DFT results

Formula; Symmetry; Functional; Result
manganese(II) metaphosphate; C2/c; r²SCAN+U; "rms vibrational amplitude of manganese along a single axis at T = 298 K 0.094 Å; rms vibrational amplitude of phosphorus along a single axis at T = 298 K 0.089 Å; rms vibrational amplitude of oxygen along a single axis at T = 298 K 0.125 Å"
BaGeSiS4; P21/m; r²SCAN+rVV10; "rms vibrational amplitude of barium along a single axis at T = 298 K 0.119 Å; rms vibrational amplitude of germanium along a single axis at T = 298 K 0.120 Å; rms vibrational amplitude of silicon along a single axis at T = 298 K 0.106 Å; rms vibrational amplitude of sulfur along a single axis at T = 298 K 0.124 Å"
CdCu₂S₄Si; I-42m; r2SCAN; "rms vibrational amplitude of copper along a single axis at T = 298 K 0.126 Å; rms vibrational amplitude of cadmium along a single axis at T = 298 K 0.120 Å; rms vibrational amplitude of silicon along a single axis at T = 298 K 0.084 Å; rms vibrational amplitude of sulfur along a single axis at T = 298 K 0.095 Å"
F₇NbSr; P2₁/m; r2SCAN; "rms vibrational amplitude of strontium along a single axis at T = 298 K 0.095 Å; rms vibrational amplitude of niobium along a single axis at T = 298 K 0.081 Å; rms vibrational amplitude of fluorine along a single axis at T = 298 K 0.128 Å"
Ga₄Nb₅; P6₃/mcm; r2SCAN; "rms vibrational amplitude of niobium along a single axis at T = 298 K 0.066 Å; rms vibrational amplitude of gallium along a single axis at T = 298 K 0.072 Å"
Ni₅O₆; C2/m; r²SCAN+U; "rms vibrational amplitude of nickel along a single axis at T = 298 K 0.061 Å; rms vibrational amplitude of oxygen along a single axis at T = 298 K 0.070 Å"
As₂EuNi₂; I4/mmm; r2SCAN; "rms vibrational amplitude of europium along a single axis at T = 298 K 0.082 Å; rms vibrational amplitude of nickel along a single axis at T = 298 K 0.114 Å; rms vibrational amplitude of arsenic along a single axis at T = 298 K 0.095 Å"
MgCr5S8; I-4m2; r2SCAN; "rms vibrational amplitude of magnesium along a single axis at T = 298 K 0.093 Å; rms vibrational amplitude of chromium along a single axis at T = 298 K 0.082 Å; rms vibrational amplitude of sulfur along a single axis at T = 298 K 0.084 Å"
AgBa₂O₄Sc; P4/mmm; r2SCAN; "rms vibrational amplitude of silver along a single axis at T = 298 K 0.103 Å; rms vibrational amplitude of barium along a single axis at T = 298 K 0.090 Å; rms vibrational amplitude of scandium along a single axis at T = 298 K 0.077 Å; rms vibrational amplitude of oxygen along a single axis at T = 298 K 0.108 Å"
Cl₂CsLi; P4/nmm; r²SCAN+rVV10; "rms vibrational amplitude of cesium along a single axis at T = 298 K 0.158 Å; rms vibrational amplitude of lithium along a single axis at T = 298 K 0.172 Å; rms vibrational amplitude of chlorine along a single axis at T = 298 K 0.158 Å"
BCRh₆Y₂; Fm-3m; r2SCAN; "rms vibrational amplitude of yttrium along a single axis at T = 298 K 0.070 Å; rms vibrational amplitude of rhodium along a single axis at T = 298 K 0.068 Å; rms vibrational amplitude of boron along a single axis at T = 298 K 0.075 Å; rms vibrational amplitude of carbon along a single axis at T = 298 K 0.074 Å"
B₂F₈V; C2/m; r²SCAN+U+rVV10; "rms vibrational amplitude of vanadium along a single axis at T = 298 K 0.133 Å; rms vibrational amplitude of boron along a single axis at T = 298 K 0.131 Å; rms vibrational amplitude of fluorine along a single axis at T = 298 K 0.152 Å"
Ga₇InN₈; Cm; r2SCAN; "rms vibrational amplitude of indium along a single axis at T = 298 K 0.063 Å; rms vibrational amplitude of gallium along a single axis at T = 298 K 0.059 Å; rms vibrational amplitude of nitrogen along a single axis at T = 298 K 0.064 Å"
BaIn₂O₁₀Si₃; P2₁/m; r2SCAN; "rms vibrational amplitude of barium along a single axis at T = 298 K 0.085 Å; rms vibrational amplitude of indium along a single axis at T = 298 K 0.069 Å; rms vibrational amplitude of silicon along a single axis at T = 298 K 0.066 Å; rms vibrational amplitude of oxygen along a single axis at T = 298 K 0.089 Å"
AlO₈RuSr₄; Cmmm; r2SCAN; "rms vibrational amplitude of strontium along a single axis at T = 298 K 0.074 Å; rms vibrational amplitude of aluminum along a single axis at T = 298 K 0.062 Å; rms vibrational amplitude of ruthenium along a single axis at T = 298 K 0.052 Å; rms vibrational amplitude of oxygen along a single axis at T = 298 K 0.081 Å"
AgBaLaS₃; Pnma; r²SCAN+rVV10; "rms vibrational amplitude of silver along a single axis at T = 298 K 0.115 Å; rms vibrational amplitude of barium along a single axis at T = 298 K 0.112 Å; rms vibrational amplitude of lanthanum along a single axis at T = 298 K 0.089 Å; rms vibrational amplitude of sulfur along a single axis at T = 298 K 0.099 Å"
AuInYb; P-62m; r2SCAN; "rms vibrational amplitude of ytterbium along a single axis at T = 298 K 0.099 Å; rms vibrational amplitude of gold along a single axis at T = 298 K 0.101 Å; rms vibrational amplitude of indium along a single axis at T = 298 K 0.100 Å"
Sr3PtO6; R-3; r2SCAN; "rms vibrational amplitude of strontium along a single axis at T = 298 K 0.089 Å; rms vibrational amplitude of platinum along a single axis at T = 298 K 0.068 Å; rms vibrational amplitude of oxygen along a single axis at T = 298 K 0.096 Å"
hexagonal Cs₂F₆GaNa; -; r2SCAN; "rms vibrational amplitude of cesium along a single axis at T = 298 K 0.124 Å; rms vibrational amplitude of sodium along a single axis at T = 298 K 0.114 Å; rms vibrational amplitude of gallium along a single axis at T = 298 K 0.093 Å; rms vibrational amplitude of fluorine along a single axis at T = 298 K 0.128 Å"
alpha-stannous fluoride; -; r2SCAN; "rms vibrational amplitude of tin along a single axis at T = 298 K 0.150 Å; rms vibrational amplitude of fluorine along a single axis at T = 298 K 0.193 Å"
O₃SiSn; P2/c; r2SCAN; "rms vibrational amplitude of tin along a single axis at T = 298 K 0.105 Å; rms vibrational amplitude of silicon along a single axis at T = 298 K 0.079 Å; rms vibrational amplitude of oxygen along a single axis at T = 298 K 0.106 Å"
BaO₃Ta; Pm-3m; r2SCAN; "rms vibrational amplitude of barium along a single axis at T = 298 K 0.074 Å; rms vibrational amplitude of tantalum along a single axis at T = 298 K 0.048 Å; rms vibrational amplitude of oxygen along a single axis at T = 298 K 0.072 Å"
beta-BaO₁₄P₄V₂; -; r²SCAN+U; "rms vibrational amplitude of barium along a single axis at T = 298 K 0.114 Å; rms vibrational amplitude of vanadium along a single axis at T = 298 K 0.068 Å; rms vibrational amplitude of phosphorus along a single axis at T = 298 K 0.071 Å; rms vibrational amplitude of oxygen along a single axis at T = 298 K 0.094 Å"
potassium tetraselenoantimonate; R3c; r²SCAN+rVV10; "rms vibrational amplitude of potassium along a single axis at T = 298 K 0.204 Å; rms vibrational amplitude of antimony along a single axis at T = 298 K 0.136 Å; rms vibrational amplitude of selenium along a single axis at T = 298 K 0.163 Å"
orthorhombic perovskite sodium antimonate; -; r2SCAN; "rms vibrational amplitude of sodium along a single axis at T = 298 K 0.098 Å; rms vibrational amplitude of antimony along a single axis at T = 298 K 0.048 Å; rms vibrational amplitude of oxygen along a single axis at T = 298 K 0.080 Å"
C₃H₆LiO₇P; P-1; r²SCAN+rVV10; "rms vibrational amplitude of lithium along a single axis at T = 298 K 0.143 Å; rms vibrational amplitude of hydrogen along a single axis at T = 298 K 0.198 Å; rms vibrational amplitude of carbon along a single axis at T = 298 K 0.143 Å; rms vibrational amplitude of phosphorus along a single axis at T = 298 K 0.115 Å; rms vibrational amplitude of oxygen along a single axis at T = 298 K 0.153 Å"
Ba₂MnO₃; C2/c; r²SCAN+U; "rms vibrational amplitude of barium along a single axis at T = 298 K 0.092 Å; rms vibrational amplitude of manganese along a single axis at T = 298 K 0.085 Å; rms vibrational amplitude of oxygen along a single axis at T = 298 K 0.107 Å"
Ga₃PdSr; Cmcm; r2SCAN; "rms vibrational amplitude of strontium along a single axis at T = 298 K 0.090 Å; rms vibrational amplitude of palladium along a single axis at T = 298 K 0.092 Å; rms vibrational amplitude of gallium along a single axis at T = 298 K 0.094 Å"
CdPt₂Zn; P4/mmm; r2SCAN; "rms vibrational amplitude of platinum along a single axis at T = 298 K 0.076 Å; rms vibrational amplitude of cadmium along a single axis at T = 298 K 0.079 Å; rms vibrational amplitude of zinc along a single axis at T = 298 K 0.080 Å"
SSe₂Y₂; Cmcm; r2SCAN; "rms vibrational amplitude of yttrium along a single axis at T = 298 K 0.092 Å; rms vibrational amplitude of selenium along a single axis at T = 298 K 0.094 Å; rms vibrational amplitude of sulfur along a single axis at T = 298 K 0.089 Å"
nickel selenite; Pnma; r²SCAN+U; "rms vibrational amplitude of nickel along a single axis at T = 298 K 0.072 Å; rms vibrational amplitude of selenium along a single axis at T = 298 K 0.065 Å; rms vibrational amplitude of oxygen along a single axis at T = 298 K 0.079 Å"
P₂S₆Tl₂; Immm; r2SCAN; "rms vibrational amplitude of thallium along a single axis at T = 298 K 0.219 Å; rms vibrational amplitude of phosphorus along a single axis at T = 298 K 0.138 Å; rms vibrational amplitude of sulfur along a single axis at T = 298 K 0.169 Å"